1. cubic LaCo$_{2}$ intermetallic [Fd-3m, No. 227], moments aligned ferromagnetically: vdW-DF-C09 density of states within about 0.2 eV of the Fermi energy 1.433 states/eV per atom, largest single-site spin moment (m$_{max}$) 0.021 μ_B
2. tetragonal Mg$_{4}$RuAu$_{3}$ intermetallic [P4/mmm, No. 123]: GGA-PBEsol atomic volume 17 Å³ per atom
3. SC16 gallium arsenide [Pa-3, No. 205], uniaxial ε_[110] = +2%, ε$_{⊥}$ = 0: HISS theoretical bandgap 0.2 eV [experimental value: unstrained GaAs (F-43m): band gap = 1.43 eV (bulk)]
4. tetragonal CdMoIr$_{2}$ intermetallic [P4/mmm, No. 123]: r²SCAN density of states within about 0.2 eV of the Fermi energy 0.515 states/eV per atom, average Fermi velocity 6.367 10⁵ m/s
5. orthorhombic lead mercury selenide (PbHgSe$_{2}$) [Pnma, No. 62]: GGA-PBEsol electron band mass 0.16 mₑ
6. ε-bismuth oxide, uniaxial strain ε = +1% along [100]: r²SCAN strong-absorption onset (α = 10 μm⁻¹) 3.559 eV, reflectance (589 nm) 17.50 %, refractive index at a wavelength of 589 nm 2.438, extinction coefficient at 589 nm 0.000, refractive index at a wavelength of 193 nm 2.141, extinction coefficient at 193 nm 1.497 [experimental value: unstrained Bi2O3 (α (bismite), P21/c): refractive index = 2.42 (at 589 nm)]
7. orthorhombic lanthanum yttrium manganese silicide (LaYMn$_{4}$Si$_{4}$) [Cmmm, No. 65]: PBEsol+DMFT theoretical bandgap 0.0 eV
8. trigonal SiGe [P-3m1, No. 164]: HSE theoretical bandgap 1.1 eV [experimental value: Si0.5Ge0.5 (alloy, amorphous): optical gap = 1.43 eV (film, hydrogenated a-Si,Ge:H, about 50 at.% Ge, magnetron sputtered, Tauc plot)]